Simulation summary

crystal, system, method, remark, initial-state Zn 1s binding-energy shift (relative to its element's mean in the defect-free film) [eV], initial-state Zn 1s binding-energy shift (relative to the same atom without the defect) [eV]
Ga-Zn-O in the amorphous phase (Ga:Zn at. ratio 1:5), "Zn atom (bonded to 4 O; 3.43 Å from the defect) at interstitial H (charge -1; as H on metal; nearest metals Zn at 1.6 Å, Zn at 1.6 Å, Zn at 2.8 Å, Zn at 2.9 Å and Zn at 3.2 Å)", r2SCAN meta-GGA, "not checked against measurements; a learned potential made the glass; usually not the lowest form at this charge; includes a lasting rearrangement of the glass; without the cell's charged background, about 0.2 eV higher per unit of positive charge; with the core hole its sign may differ", 0.25, -0.20
In-Zn-O in the amorphous phase (In:Zn at. ratio 1:2), "Zn atom (bonded to 4 O; 3.97 Å from the defect) at an O vacancy holding one H (charge +1; as H on metal; the missing O was bonded to 4 Zn; nearest metals Zn at 1.8 Å, Zn at 1.8 Å, Zn at 2.0 Å, Zn at 2.4 Å and Zn at 3.1 Å)", r2SCAN meta-GGA, "not checked against measurements; a learned potential made the glass; without the cell's charged background, about 0.2 eV higher per unit of positive charge; with the core hole its sign may differ", -0.06, -0.01
Ga-Zn-O in the amorphous phase (Ga:Zn at. ratio 1:2), "Zn atom (bonded to 4 O; 3.47 Å from the defect) at an O vacancy holding one H (charge -1; as H on metal; the missing O was bonded to 1 Ga and 2 Zn; nearest metals Zn at 1.4 Å, Ga at 1.6 Å, Zn at 2.3 Å, Zn at 3.2 Å and Zn at 3.3 Å)", r2SCAN meta-GGA, "not checked against measurements; a learned potential made the glass; metals trap two of the electrons, and in HSE06 such forms are almost never as stable as charge +1; without the cell's charged background, about 0.2 eV higher per unit of positive charge; with the core hole its sign may differ", 0.15, -0.17
Ga-Zn-O in the amorphous phase (Ga:Zn at. ratio 2:1), "Zn atom (bonded to 4 O; 3.15 Å from the defect) at an O vacancy (charge +2; the missing O was bonded to 2 Ga and 1 Zn; nearest metals Zn at 1.7 Å, Ga at 2.2 Å, Ga at 2.6 Å, Ga at 3.1 Å and Zn at 3.1 Å)", r2SCAN meta-GGA, "not checked against measurements; a learned potential made the glass; includes a lasting rearrangement of the glass; without the cell's charged background, about 0.2 eV higher per unit of positive charge; with the core hole its sign may differ", 0.20, -0.06